Calculated properties

rhombohedral TiLiNaTeO6 (R3) was studied in r2SCAN (remark: doubtful), where its m_e* equals 1.18 m_e. rhombohedral InLi2RbCl6 (R-3) was studied in PBEsol, where its m_e* equals 0.77 m_e. monoclinic Tl3KSr2O4 (Cm) was studied in HSE06+D3(BJ), where its m_e* equals 0.50 m_e. Within r2SCAN, rhombohedral Sc2MgGeO6 (R3) is found to have a m_e* of 0.96 m_e. rhombohedral Sc2MgSiO6 (R-3) was studied in BEEF-vdW, where its m_e* equals 1.98 m_e. Within WC, rhombohedral Mg2NBr (R-3m) is found to have a m_e* of 0.19 m_e. trigonal PtSnHf2S8 (P3m1) was studied in rVV10, where its m_e* equals 0.57 m_e. Within SOGGA, hexagonal ordered Mo0.5W0.5SeTe (P-6m2) is found to have a m_e* of 0.46 m_e. Within PBEsol, rhombohedral ZnSiN2 (R3m) is found to have a m_e* of 0.23 m_e. ZnTeO4 (P2/c) was studied in EV93, where its m_e* equals 0.27 m_e. Within mTASK, rhombohedral In2YNaI6 (R3) (remark: doubtful) is found to have a m_e* of 1.93 m_e. Within r2SCAN, HgZn2S3 (C2) is found to have a m_e* of 0.20 m_e. Within r2SCAN, orthorhombic AlGaBP3 (C222_1) is found to have a m_e* of 0.36 m_e. Within optB88-vdW, orthorhombic ordered In0.2Ga0.2Al0.6P (Imm2) (remark: doubtful) is found to have a m_e* of 0.27 m_e. rhombohedral In2YCsBr6 (R3) was studied in HISS, where its m_e* equals 1.06 m_e. Within r2SCAN+rVV10, tetragonal ordered Mg0.5Hg0.5Se0.25Te0.75 (P-4m2) is found to have a m_e* of 0.11 m_e. Within PBEsol, tetragonal TiSiO4 (I-4m2) (remark: doubtful) is found to have a m_e* of 1.06 m_e. Within optPBE-vdW, tetragonal Mg4CsPAs2 (P4/mmm) (remark: doubtful) is found to have a m_e* of 0.37 m_e. Within HSE06, rhombohedral AuYTe2 (R-3m) (remark: doubtful) is found to have a m_e* of 0.77 m_e. Within rVV10, Li2H6S3O (Cm) is found to have a m_e* of 0.54 m_e. hexagonal AgRbS (P-6m2) was studied in MS0, where its m_e* equals 0.12 m_e. Within PBEsol, monoclinic YLaSe4 (C2/m) is found to have a m_e* of 0.40 m_e. Within PBEsol, rhombohedral AlLuSc2O6 (R-3) is found to have a m_e* of 1.76 m_e. Within r2SCAN, tetragonal Zr2N2O (I4/mmm) (remark: doubtful) is found to have a m_e* of 0.37 m_e. Within rMS-RPBEl, rhombohedral In2CdGeO6 (R3) is found to have a m_e* of 0.16 m_e. Within TASK, trigonal GaPbCsCl6 (P312) (remark: doubtful) is found to have a m_e* of 2.91 m_e. Within PBEsol, tetragonal ordered BeZn0.5Hg0.5S2 (P-42m) is found to have a m_e* of 0.20 m_e. Within TM, tetragonal Al2CO (P-4m2) is found to have a m_e* of 0.27 m_e. Within WC, triclinic Al2Cd2CaSe6 (P1) is found to have a m_e* of 0.22 m_e. monoclinic TiSnO3 (P2_1/m) was studied in AM05+U (remark: doubtful), where its m_e* equals 4.40 m_e. tetragonal ordered ZnSe0.125Te0.875 (P-4m2) was studied in r2SCAN, where its m_e* equals 0.12 m_e. Within MS-PBEl, tetragonal InAgGeO4 (I-4) is found to have a m_e* of 0.27 m_e.